DFT results

Compound, System, Theory, Remark, Result
"freestanding Hf0.5Zr0.5O2 membrane with (100) faces and 6 cation layers, derived from the antipolar orthorhombic Pbca polymorph", "indexed on a 10.0 × 5.2 × 5.1 Å cell, Hf and Zr in alternate planes, with 1 H2O taken up on each face per 27 Å² cell", r2SCAN+rVV10, not checked against measurements; sensitive to the arrangement of H; the k-mesh can miss a band edge, "electron affinity (from the bulk band edge, mean of both faces) 2.50 eV"
ferroelectric orthorhombic zirconia, Mo substituting for Zr (Mo_Zr), HSE06, -, "distance from the Mo atom to its nearest neighbour, O (charge +2) 1.76 Å; displacement of the Mo atom from the lattice site (charge +2) 0.15 Å; distance from the Mo atom to its nearest neighbour, O (charge +1) 1.90 Å; displacement of the Mo atom from the lattice site (charge +1) 0.04 Å; distance from the Mo atom to its nearest neighbour, O (charge 0) 2.03 Å; displacement of the Mo atom from the lattice site (charge 0) 0.06 Å"
OCH2CF3⁻ + H dissociation channel of electron attachment to an isolated CF3CH2OH molecule, "parent molecule: 2,2,2-trifluoroethanol", B2GP-PLYP-D3(BJ)//ωB97X-D3(BJ), not checked against measurements, thermochemical threshold energy at 0 K 1.95 eV
amorphous indium gallium zinc oxide with an atomic ratio of In:Ga:Zn = 10:1:1, "In atom (neighbours O at 2.12, 2.18, 2.19, 2.19 and 2.44 Å; H at 1.78 Å; nearest metal Ga at 3.19 Å; 1.78 Å from the defect) at interstitial H (charge -1; as H on metal; nearest metals In at 1.8 Å, In at 2.0 Å, Ga at 3.2 Å, In at 3.3 Å and Zn at 3.5 Å)", LAK ΔSCF on r2SCAN geometries, "not checked against measurements; a learned potential made the glass; usually not the lowest form at this charge; without the cell's charged background, about 0.2 eV higher per unit of positive charge", core-level In 3d binding-energy shift (relative to its element's mean in the defect-free film) -0.30 eV
gaseous TaCl5(C2H4)⁺, "doublet, rearranged, cation of: pentachloro(ethylene)tantalum", ωB97X-D3(BJ), -, shortest Ta-Cl distance 2.233 Å; shortest Ta-C distance 3.825 Å
"Ca/Ta co-doped zinc-blende GaN (33.3% Ca and 16.7% Ta, as fractions of cation sites)", "stress-free, one quasi-random Ga24Ca16Ta8N48 cell", HSE06 on r2SCAN+rVV10 geometries, this method missed its lab check, theoretical band gap (counting any defect levels) 1.77 eV
monoclinic (P21/c) ZrO2 with Ga on 6.25% of cation sites and F on 3.12% of anion sites, "stress-free, one quasi-random Zr30Ga2O62F2 cell", LDA, not checked against measurements, theoretical band gap (counting any defect levels) 3.56 eV
amorphous Al2O3 between Mo(110) electrodes with 6.2 more O per nm², O atom (bonded to 3 Al at 1.95 to 2.02 Å and 2 Mo at 2.41 to 2.50 Å; 2.7 Å from the defect's centre; 2.2 Å into the amorphous Al2O3 from the electrode's outer plane) at an O vacancy (1.2 Å outside the electrode's outer plane) in a stack, PBEsol ΔSCF on r2SCAN geometries, "atoms' shifts narrowly missed their lab check; one small model of the interface; the stack has a lower, rebuilt form", core-level O 1s binding-energy shift (relative to the same atom without the defect) 0.09 eV; initial-state part of the O 1s shift (relative to the same atom without the defect) 0.58 eV; final-state (screening) part of the O 1s shift (relative to the same atom without the defect) -0.49 eV
"otherwise uncovered Si(001)-2×1 surface, one C atom buried just below the reacting site", "reaction GeH3* → GeH2* + H* (decomposition of an adsorbed fragment; the group's H moves to a surface Si atom that is three or more bonds from its site, and its Ge atom bonds to a surface Si atom that is two bonds from its site) at the two atoms of one dimer (Si-GeH3 and Si-H), 2.36 nm² cell", r2SCAN+rVV10, not checked against measurements; other bonds change too, reaction energy -1.61 eV
a 3-atom Au cluster on Al(111), unreacted with the surface, RPBE, the same calculation in r2SCAN+rVV10 missed its lab check, energy of the heaped or upright form less the flat-lying form 0.77 eV
a 5-layer stack of WSe2 in AbA CaC BcB CaC AbA stacking, "sites lettered from the bottom, anions in capitals", optB86b-vdW, not checked against measurements, theoretical band gap 1.08 eV
elementary step NH2NH* + * → NH2* + NH* on Mo(110), -, rev-vdW-DF2, not checked against measurements, reaction energy (each species adsorbed separately) -2.31 eV